First-principles data

NbPd2Zn3 (space group P4/mmm)
functional: r²SCAN
imaginary dielectric function ε2 (interband only) at 0.5 eV: 46
imaginary dielectric function ε2 (interband only) at 0.75 eV: 41
imaginary dielectric function ε2 (interband only) at 1 eV: 47
imaginary dielectric function ε2 (interband only) at 1.25 eV: 38
imaginary dielectric function ε2 (interband only) at 1.5 eV: 27
imaginary dielectric function ε2 (interband only) at 2 eV: 17